triclinic C2H6N10O2 (P-1, #2), pressure: 4.5 GPa / HSE06+D3 (remark: doubtful: two programs disagree under rVV10) / hole effective mass (harmonic mean over directions): 2.759 m₀
orthorhombic TiSi2O6 (C222, #21), pressure: 5 GPa / SCAN / hole effective mass (harmonic mean over directions): 1.988 m₀
Cu2GaAlO4 (P-3m1), +0.8% biaxial strain in the (0001) plane / LDA (remark: doubtful) / hole effective mass (harmonic mean over directions): 1.226 m₀
monoclinic InSb3STe5 (Cm, #8) / HSE06 (remark: doubtful) / hole effective mass (harmonic mean over directions): 0.251 m₀
orthorhombic BiNSe2F6 (Cmmm, #65) / HLE17 (remark: doubtful) / hole effective mass (harmonic mean over directions): 1.072 m₀
In7GaSe4S4 (P3m1), -1.5% uniaxial strain along [0001] / r2SCAN+D3(BJ) / hole effective mass (harmonic mean over directions): 0.294 m₀ / strain energy per atom: 0.721 meV atom⁻¹ / uniaxial stress σ (positive in tension): -0.530 GPa
monoclinic MgCu2SiSSe3 (Cm, #8), +1.6% biaxial strain in (001), no Poisson relaxation / SCAN+rVV10 / hole effective mass (harmonic mean over directions): 0.516 m₀
monoclinic Sr2SiCN4 (C2/m, #12), biaxially strained by -0.8% in the (001) plane / r2SCAN / hole effective mass (harmonic mean over directions): 1.304 m₀ / strain energy per atom: 0.625 meV atom⁻¹ / avg. in-plane stress (+ = tension): -0.640 GPa